Calculated properties

gas-phase dissociative electron attachment e⁻ + GeCl2(NEtMe) → GeCl(NEtMe)⁻ + Cl
functional: PBE0-D3(BJ)//ωB97X-D3(BJ)
remark: not checked against measurements
0 K thermochemical threshold energy: 1.53 eV

unimolecular decomposition of SiF2BrI(g) to SiF2I(g) and Br(g)
functional: r²SCAN-D4//ωB97X-D3(BJ)
remark: not checked against measurements
energy required to break the bond at T = 0 K: 3.94 eV

MoP (space group P-6m2), freestanding nanowire (growth direction [2-1-10], diameter 1.21 nm), 26 atoms per unit cell, composition Mo13P13
functional: RPBE on rescaled r²SCAN geometries
remark: this method missed its lab check on elements' work functions
work function Φ: 4.33 eV

clean (111) surface of copper, reaction HfCp(NMe2)3 → C11H22HfN3* + H* (by C-H scission; HfCp(NMe2)3 = (cyclopentadienyl)tris(dimethylamido)hafnium) at a full inhibitor layer of trichloro(propyl)silane (bound by Si(nPr)Cl3 → SiC3H7Cl2* + Cl*; 2.0 per nm²), 1.48 nm² periodic slab model
functional: r²SCAN+rVV10
remark: not checked against measurements; a product has no bond to the surface, and might desorb; the inhibitors move aside, over an unknown barrier
energy of the adsorbed products relative to the separated reactants: -0.39 eV

β-Si3N4(0001) with 6.0 NH2 and 6.0 NH per nm², reaction N-H* + SiH(NMe2)3 → N-Si(NMe2)3* + H2 (first ligand exchange), 1.50 nm² cell
functional: RPBE//r²SCAN+rVV10
remark: not checked against measurements
reactant adsorption energy (negative if bound): 0.44 eV
reaction energy ΔE, separated reactants → separated products: 0.89 eV
reaction energy from separated reactants to adsorbed products, before desorption: 1.73 eV

InGaZnO4 (space group P2/m), Al on Ga's site next to interstitial O, with its cations ordered, in its lowest form at each charge
functional: HSE
remark: not checked against measurements
formation energy change ΔE_form of the defect in charge state 0 for a -1.5% hydrostatic change in cell volume: 109 meV
formation energy change ΔE_form of the defect in charge state 0 for a +1.5% hydrostatic change in cell volume: -104 meV
ΔE_form (-2% biaxial strain, (001) plane, q = 0): 25 meV
ΔE_form (+2% biaxial strain, (001) plane, q = 0): -6 meV
strain-induced shift in formation energy for charge state q = 0, uniaxial stress along [100], ε = -1%: 27 meV
strain-induced shift in formation energy for charge state q = 0, uniaxial stress along [100], ε = +1%: -26 meV

gas-phase reaction AlH2(OH) → AlH + H2O
functional: transition-state theory on ωB97M(2)//PBE0-D3(BJ)
remark: not checked against measurements
base-10 logarithm of the high-pressure limiting rate constant (in s⁻¹) at 200 °C: -21.2
base-10 logarithm of the high-pressure limiting rate constant (in s⁻¹) at 300 °C: -15.1
base-10 logarithm of the high-pressure limiting rate constant (in s⁻¹) at 400 °C: -10.8

In-doped Si3Ge (P-4m2, 1.04% of Si sites substituted, 3.8×10²⁰ cm⁻³), ordered alloy, periodic array of neutral dopants, site beside 2 Si and 2 Ge, at the undoped r2SCAN lattice, site symmetry mm2, no spin-orbit coupling
functional: TASK on r²SCAN geometries
remark: not checked against measurements; another form is close in energy, and other methods may prefer it
energy difference between the valence band edge and the Fermi level (Ev − EF): 0.186 eV
conduction band edge energy measured from the Fermi level: 0.834 eV

gas-phase oxidative addition Pt(CH3)2(cod) + H2 → PtH2(CH3)2(cod), cod: 1,5-cyclooctadiene
functional: transition-state theory with Eckart tunneling on ωB97M-V//ωB97X-D3(BJ)
remark: this method missed its lab check on rates; may be far slower at low pressure
log10 k at 100 °C (high-pressure limit, k in cm³ molecule⁻¹ s⁻¹): -27.2
log10 k at 200 °C (high-pressure limit, k in cm³ molecule⁻¹ s⁻¹): -24.1
log10 k at 300 °C (high-pressure limit, k in cm³ molecule⁻¹ s⁻¹): -22.0
log10 k at 400 °C (high-pressure limit, k in cm³ molecule⁻¹ s⁻¹): -20.5

HfO2/nitrided SiO2 on Si(001), Si dangling bond (backed by two Si and one O) (charge -1; at the Si/SiO2 interface at the channel's upper face; nearest its centre are Si at 0.0 Å, O at 1.7 Å and Si at 2.4 Å) in a stack
functional: PBEsol on HSE06 geometries
remark: atoms' shifts narrowly missed their lab check; one small model of the interface
defect-induced initial-state O 1s core-level shift for one atom 3.8 Å from the defect center: -0.06 eV
defect-induced initial-state Si 2p core-level shift for one atom 3.9 Å from the defect center: -0.32 eV
defect-induced O 1s core-level binding energy shift (initial-state approximation, mean of 2 atoms at 4.0 Å from the defect centre, lower-valued of 2 groups there): -0.25 eV
initial-state ΔBE(O 1s) due to the defect (single atom, higher ΔBE of 2 site types 4.0 Å from defect center): 0.00 eV
defect-induced initial-state Si 2p core-level shift for one atom 4.0 Å from the defect center: -0.30 eV
defect-induced initial-state Si 2p core-level shift for one atom 4.2 Å from the defect center: -0.28 eV

Ni2Al3 (space group P-3m1), Co on the Ni site
functional: RPBE
remark: not checked against measurements
formation energy above that of the most favorable Co site, at the Ni-rich extreme where the formation energy of a native defect falls to zero: 0.12 eV
formation energy above that of the most favorable Co site, at the Al-rich extreme where the formation energy of a native defect falls to zero: 0.00 eV
E_f − E_f,min for Co sites at mid-range chemical potentials: 0.00 eV

a-SiO2 (4.1 OH/nm²), reaction HCOOH → O2CH* + H* (by O-H scission, opening one of the surface's Si-O bonds), 1.45 nm² periodic slab model
functional: rev-vdW-DF2//r²SCAN+rVV10
remark: not checked against measurements; one patch of a glass that a learned potential made; the slab has a lower form
ΔE, separated reactants → adsorbed products, annealed surface: -0.97 eV

Al(acac)(CH3) fragment (acac = acetylacetonate) on the Al/Sc-terminated Al3Sc(111) surface, acac: acetylacetonate
functional: optB88-vdW//rev-vdW-DF2
remark: the same calculation in rev-vdW-DF2 missed its lab check; some starts fell apart, so it may be short-lived
E_form using solid Al and CH4, H2O and H2 gases as references: 2.40 eV

Si(001) 2×1 surface, H-terminated away from the reaction site, with one Sn atom in the nearest top-layer site of the same kind not bonded to the reaction site, reaction SiHCl3(g) → SiHCl2* + Cl* (dissociative adsorption) at the two atoms of one dimer (bare Si and bare Si), 2.36 nm² simulation cell
functional: transition-state theory on r²SCAN+rVV10
remark: this method missed its lab check on barriers
decadic logarithm of the rate per available site in 1/s, from the gas phase over the barrier, at 1 Torr and 400 °C: 2.1
decadic logarithm of the rate per available site in 1/s, from the gas phase over the barrier, at 1 Torr and 600 °C: 1.9
decadic logarithm of the rate per available site in 1/s, from the gas phase over the barrier, at 1 Torr and 800 °C: 1.9
decadic logarithm of the rate per available site in 1/s, from the gas phase over the barrier, at 1 Torr and 1000 °C: 1.9
log10 of the rate constant in s⁻¹ from the adsorbed state at 400 °C: 10.5
log10 of the rate constant in s⁻¹ from the adsorbed state at 600 °C: 10.8

reaction HF* → F* + H* on Si-terminated tetragonal MoSi2(112) precovered with 14.5 F per nm², periodic surface cell of 1.24 square nanometres
functional: harmonic transition-state theory on r²SCAN+rVV10//rev-vdW-DF2
remark: the same calculation in rev-vdW-DF2 missed its lab check on clean surfaces' barriers; the surface itself rearranges; an adsorbed state may be short-lived; the layer has a lower arrangement that the search missed; the layer rearranges into a higher form than its reference, and a lower one may exist; may include a further rebuilding of the surface
log10 k_fwd (s⁻¹) at 200 °C: 3.6
log10 k_fwd (s⁻¹) at 300 °C: 5.0
log10 k_fwd (s⁻¹) at 400 °C: 6.0

dissociative (e,2e) reaction of gas-phase SiH3Cl leading to neutral SiH2Cl and the H⁺ ion
functional: CCSD(T)//ωB97X-D3(BJ)
remark: not checked against measurements
0 K thermochemical threshold energy: 17.51 eV

ZrCuSi2 (space group P4/nmm), cell and coordinates from the r²SCAN meta-GGA
functional: GGA-PBEsol
average Fermi velocity: 5.51 ×10⁵ m/s

amorphous In-Ga-Zn oxide (In:Ga:Zn = 5:1:3), In atom (neighbours O at 2.06, 2.09, 2.13, 2.19 and 2.34 Å; nearest metal Zn at 3.13 Å; 4.54 Å from the defect) at an O vacancy (charge +1; the missing O was bonded to 2 In and 2 Zn; nearest metals Zn at 2.0 Å, Zn at 2.0 Å, In at 2.5 Å, In at 2.7 Å and Zn at 2.8 Å)
functional: r²SCAN
remark: not checked against measurements; a learned potential made the glass; it may ionize in a larger cell; this method's Ga and In couplings were 30 to 70% too small in two measured radicals; the isotropic part lacks core polarization; this form is never the stable one in HSE06
isotropic ¹¹⁵In HFCC: 129 MHz
principal value of A(¹¹⁵In) with the smallest magnitude: 128 MHz
¹¹⁵In hyperfine coupling tensor principal component (intermediate in magnitude): 128 MHz
¹¹⁵In HFCC (largest-magnitude principal component): 132 MHz

CF3/(2×2)-O/Ir(111) with a quarter monolayer of fcc-site O, molecular adsorption, coverage 0.98 nm⁻²
functional: r²SCAN+rVV10
remark: a bond of the surface opens
surface deformation energy: 2.35 eV
deformation energy of the adsorbate: 0.60 eV
adsorbate-surface interaction energy E_int at the adsorbed geometry: -5.51 eV
E_ads,nl (nonlocal dispersion part of the adsorption energy): -0.27 eV
adsorption ΔZPE: 0.06 eV
maximum harmonic frequency of the adsorbate: 1361 1/cm

monoclinic HfO2 (space group P2_1/c), Cu interstitial defect neighboring Mg on the Hf site, ground-state configuration in each charge state
functional: r²SCAN
remark: the supercell may bias an open shell's anisotropy; not checked against measurements
algebraically smallest eigenvalue of Pij, the elastic dipole tensor, in the 0 charge state (positive if the crystal expands): 0.7 eV
P2 (q = 0), elastic dipole tensor eigenvalue with P1 ≤ P2 ≤ P3 (positive for expansion): 4.0 eV
highest principal component of the elastic dipole tensor, P_max (charge state 0, positive for expansion of the host): 9.8 eV

Be + Re system (two neutral atoms in free space), lowest state found, referenced to the free atoms
functional: scalar-relativistic r²SCAN
remark: not checked against measurements
interaction energy at a separation of 0.45 Å: 656.2 eV
interaction energy at a separation of 0.5 Å: 478.6 eV
interaction energy at a separation of 0.6 Å: 269.4 eV

AuAl (space group P2_1/m), vacant Al site, lattice parameter β = 92 deg
functional: RPBE + transition-state theory with r²SCAN vibrations
remark: the same calculation in r2SCAN missed its lab check on diffusion in compounds; the path runs obliquely to this direction
log₁₀(D_def/(cm² s⁻¹)) at 300 °C across (100): -8.2

a-GaZnO (Ga:Zn = 1:1), Zn atom (neighbours O at 1.89, 1.95 and 2.01 Å; nearest metal Ga at 2.62 Å; 2.51 Å from the defect) at an O vacancy holding one H (charge 0; as H on metal; the missing O was bonded to 2 Ga and 1 Zn; nearest metals Ga at 1.6 Å, Ga at 1.9 Å, Zn at 2.5 Å, Zn at 3.0 Å and Zn at 3.3 Å)
functional: HSE06 on r²SCAN geometries
remark: a learned potential made the glass; this form is never the stable one in HSE06
integrated s spin density within the atom's PAW sphere: 0.028 electrons
l = 1 projected spin population in the atom's PAW augmentation sphere: 0.051 electrons
d spin density integrated over the atom's PAW sphere: 0.020 electrons

electron-impact ion-pair formation from gas-phase CF3OCHF2 giving CF3OCF2⁺ and H⁻, parent molecule: difluoromethyl trifluoromethyl ether
functional: PBE0-D3(BJ)//ωB97X-D3(BJ)
remark: not checked against measurements
0 K thermochemical threshold energy: 11.82 eV

the gas-phase dissociation SiBr(NMe2)2 → SiBr(NMe2) + NMe2
functional: PBE0-D3(BJ)//ωB97X-D3(BJ)
remark: not checked against measurements
energy required to break the bond at T = 0 K: 2.00 eV

substrate-free Hf0.5Zr0.5O2 film 6 cation layers thick, cut parallel to the (001) plane of the tetragonal P42/nmc crystal, indices defined for lattice constants 3.6, 3.6, 5.2 Å, hafnium and zirconium occupying alternate planes, double-sided adsorption with 2 H2O per side in a 26 Å² cell
functional: r²SCAN+rVV10
remark: not checked against measurements
energy of the parent bulk crystal relative to the bulk monoclinic (P21/c) phase: 94.5 meV per cation

Pd at the coincidence interface of Cu(111) with Ti-terminated TiN(111), one solute atom per 0.66 nm², matched at 4:3 surface cells, rotated by 30°, TiN strained by -2.4% and -2.4%
functional: RPBE
remark: the same calculation in r2SCAN missed its lab check; an idealized interface, with no sites tried inside the TiN; the conductor would break within itself first
solute-induced change in the work of separation per solute atom in the Rice-Wang model, solute on the Cu side after fracture (negative = embrittling): 0.13 eV

SrTiO3 (space group Pm-3m), Pm-3m perovskite, shear plane (110), shear direction [001], all other stresses zero
functional: r²SCAN
remark: in r2SCAN the structure is unstable, or nearly so, even before it's strained
shear-induced dilatation at 1.4% shear strain: 0.0 %
shear-induced dilatation at 3.5% shear strain: 0.0 %
shear-induced dilatation at 7% shear strain: 0.1 %
shear-induced dilatation at 10.5% shear strain: 0.2 %
shear-induced dilatation at 14% shear strain: 0.4 %
shear-induced dilatation at 17.5% shear strain: 0.7 %

Ti(CH3C(CH2)CH3)I3 adsorbed on Al-terminated γ-TiAl(110)
functional: rev-vdW-DF2
remark: some starts fell apart, so it may be short-lived
Bader charge on the adsorbate (net): -2.11 e
adsorption-induced work function change at a coverage of one adsorbate per 1.37 nm²: 0.23 eV
maximum harmonic vibrational wavenumber of the adsorbate: 3001 1/cm

the gas-phase reaction HfCl4 + SiH3OH → Hf(OSiH3)Cl3 + HCl, second reactant: a molecular model of a lone silanol, in its smallest model; surface modeled: silica
functional: r²SCAN-D4//ωB97X-D3(BJ)
remark: not checked against measurements
ΔH of reaction at 298 K: -12.0 kJ mol⁻¹

gas-phase ion-pair formation e⁻ + AlMeI2 → AlI2⁻ + CH3⁺ + e⁻
functional: B2GP-PLYP-D3(BJ)//ωB97X-D3(BJ)
remark: not checked against measurements
0 K thermochemical threshold energy: 10.54 eV

RhSi (space group P2_13), substitutional C (C_Si) in the off-centre configuration
functional: r²SCAN
remark: not checked against measurements
formation energy above that of the most favorable C site, at the Rh-rich extreme where the formation energy of a native defect falls to zero: 0.00 eV
formation energy above that of the most favorable C site, at the Si-rich extreme where the formation energy of a native defect falls to zero: 1.62 eV
E_f − E_f,min for C sites at mid-range chemical potentials: 0.25 eV